DFT results

Formula; Symmetry; Case; Functional; Remark; Ionisation energy [eV]
BiTiRuO6(0001) slab; No. 149; -; r2SCAN; -; 5.07
BiInTe(001) slab; No. 62; -; r2SCAN+rVV10; -; 5.22
CrP3O9(11-20) slab; No. 188; -; r2SCAN+U; -; 7.57
Dy4Te3S4; C2/m; (11-1) surface; r2SCAN; 4f levels left out; 5.57
La3NbO7(101) slab; No. 63; -; r2SCAN; -; 5.93
Cd2SeS; Pna21; (120) surface; r2SCAN; -; 6.07
Sm2MgSe4(100) slab; No. 227; -; r2SCAN+rVV10; 4f levels left out; 5.67
AgCdGaTe3(110) slab; No. 122; -; r2SCAN; -; 5.43
SrCaMgP2(130) slab; No. 36; -; r2SCAN; -; 3.58
AgC6F5; Cmcm; (100) surface; r2SCAN+rVV10; -; 6.60
α-NaFeO2-type SrHfN2(10-14) slab; No. 166; -; r2SCAN+rVV10; -; 2.99
Cs3InAs2(010) slab; No. 72; -; r2SCAN+rVV10; -; 2.05
BiAsO4; I41/a; (101) surface; r2SCAN+rVV10; -; 6.55
Ga2SiSe(110) slab; No. 122; -; r2SCAN+rVV10; -; 5.22
ZnAlSbTe(010) slab; No. 31; -; r2SCAN+rVV10; -; 4.96
MgMn5O8(001) slab; No. 119; -; r2SCAN; -; 4.38